- HfS2BrCl (P1, #1): HISS (remark: doubtful: it includes the strain energy of another functional's geometry) enthalpy of mixing ΔH_mix from the P-1 end members HfS2Br2 and HfS2Cl2 2.909 meV per atom